Calculated properties

Within r²SCAN ΔSCF on r²SCAN+rVV10 geometries, a B atom (in BH4; bonded to 4 H, and to Hf of the surface) of reacted B2H6 (split into BH2 (on Hf and O) and BH4 (on Hf)) on clean (001)-oriented monoclinic HfO2 surface (coverage 0.95 per nm²) (remark: its lab check passed, but had no case like this; the surface is metastable, as it has a lower form; other products may be lower) is found to have an E_B(B 1s) (adsorbate-free surface E_vac = 0, calibrated to one experimental line) of 194.24 eV.